Computed values

The (011) surface of Li5NBr2 [Immm] (ending in LiBr over Li) was studied in r2SCAN meta-GGA, where its empty surface states below conduction bottom equals 0.29 eV and its tensile surface stress averaged over directions equals 0.2 N/m.